First-principles data

At the ωB97X-D3(BJ) level, the gas-phase ligand-exchange reaction Ta(CH3)2F3 + Al(CH3)3 → Ta(CH3)3F2 + Al(CH3)2F shows a length of the first reactant's tantalum–fluorine bond undergoing reaction of 1.89 Å, a Ta-F Mayer BO (reacting bond, reactant 1) of 1.02, a Hirshfeld stockholder charge of the first reactant's tantalum atom of 0.86 e, a length of the reacting Al–C bond in the second reactant of 1.96 Å, a Mayer bond order of the reacting Al-C bond in the second reactant of 1.05 and a Hirshfeld atomic charge q(Al) in the second reactant of 0.59 e.